Simulation summary

CO adsorbed on an amorphous Si₃N₄ surface carrying 4.3 NH₂ and 4.3 NH groups per nm², coverage 0.86 per nm², reacted: its C on 1 N and 1 Si, inserted into a surface bond, and in the surface 1 Si-N bond opened by HSE06-D3//r²SCAN+rVV10 (remark: not checked against measurements; one small patch, and a learned potential made the glass; the surface is metastable, as it has a lower form; other products may be lower) → reactive adsorption energy from the gas (negative if exothermic) -0.99 eV
SiMe2(NMe2)2 adsorbed on bare α-MoO3(010), coverage 0.77 per nm², reacted: split into SiC5H15N2 (on Mo and O) and CH3O (with O from the surface, unbound), 1 Si-C bond opened by HSE06-D3//r²SCAN+rVV10 (remark: not checked against measurements; other products may be lower) → reactive adsorption energy from the gas (negative if exothermic) -1.40 eV